| crystal | space group | case | method | remark | result |
|---|---|---|---|---|---|
| MoPdZr2 | P4/mmm | - | PBEsol | - | density of states within about 0.2 eV of the Fermi level 0.647 states/eV per atom; mean Fermi velocity 3.675 10⁵ m/s; shear modulus (Hill average) 50.56 GPa; Young's modulus (Hill average) 137.1 GPa; elastic constant C11 250.8 GPa; elastic constant C12 125.1 GPa |
| NaYSSe | R3m | - | HISS | - | theoretical band gap 3.30 eV |
| ordered Mg0.5Cd0.25Zn0.25Se | P-4m2 | (110) biaxial strain, ε = -2% | MACE-MPA-0 (machine-learned potential) | - | volume 26.6 Å³ per atom |
| CoMnZn4 | P4/mmm | - | PET-OMat-S (machine-learned potential) | without LO-TO splitting | highest zone-center phonon frequency 236 cm⁻¹ |
| CuMnZn6 | P4/mmm | under biaxial strain of +2% in the (001) plane, other dimensions fixed | HSE06 | - | theoretical band gap 0.00 eV |
| Ba3Hf2O7 | I4/mmm | (100) biaxial strain, ε = -1.5% | r²SCAN | - | theoretical smallest direct gap 4.209 eV |
| O2PbZn | Pnma | 8 GPa | B3LYP | without LO-TO splitting | highest zone-center phonon frequency 589 cm⁻¹ |
| RbZnScBr6 | P312 | - | PBEsol | doubtful | mean electron effective mass 1.05 electron masses |
| Pb6CdSTe6 | R3m | -1.5% biaxial strain in the (0001) plane | r²SCAN | - | volume 32.1 Å³ per atom |
| Be4Se5Zn | R3m | - | PBEsol | - | bulk modulus 76 GPa |
| AgCl5K4 | R-3m | - | PBEsol | - | lowest optical phonon at the zone centre (negative if imaginary) 39.75 cm⁻¹; mean electronic relative permittivity 2.762; long-wavelength refractive index (mean over directions) 1.662; birefringence (extraordinary less ordinary index) -0.062 |
| AlBIr4Tl4 | C2/m | - | r²SCAN | - | lowest optical phonon at the zone centre (negative if imaginary) 46.32 cm⁻¹ |
| Na2SnZrSe3S | Pm | - | HSE06 | - | volume 24.3 Å³ per atom |
| AgCd2InSe4 | I-42m | - | PBEsol | - | lowest optical phonon at the zone centre (negative if imaginary) 33.80 cm⁻¹ |
| AsAuBa2 | Fm-3m | - | M06-HF | - | theoretical band gap 4.85 eV |
| ordered W0.75Mo0.25SO | Pm | uniaxially strained by -1% along [100] | r2SCAN+D3(BJ) | - | energy relative to the unstrained cell 1.542 meV/atom; uniaxial stress, positive in tension -3.374 GPa |
| MoNb2Ta | Fm-3m | - | PBEsol | - | bulk modulus 211 GPa |
| BaRh | P63/mmc | - | HSE06 | - | elastic Debye temperature 166.8 K |
| CdMgZn3S2Te3 | Cm | - | r²SCAN | - | density 4.856 g/cm³; mean distance to the nearest neighbour 2.464 Å; lattice constant a 13.96 Å; lattice constant b 4.249 Å; lattice constant c 10.29 Å; β of the conventional cell 119.1 ° |
| AgMo6Ru | Pm-3 | - | r²SCAN | - | volume 15.6 Å³ per atom |
| BiCuRb2 | Cmcm | - | MACE-MPA-0 (machine-learned potential) | - | volume 39.0 Å³ per atom |
| marcasite-type ruthenium dinitride | - | uniaxially strained by +1.5% along [001] | r²SCAN | - | longest distance from N to its first shell of neighbours 1.330 Å; mean transverse strain -0.282 % |
| ordered Ga1.5In0.5S3 | R3 | - | SCAN+rVV10 | - | mean electron effective mass 0.10 electron masses |
| ordered BeZn0.5Cd0.5Se2 | I-4 | - | r²SCAN | - | lowest optical phonon at the zone centre (negative if imaginary) 72.70 cm⁻¹ |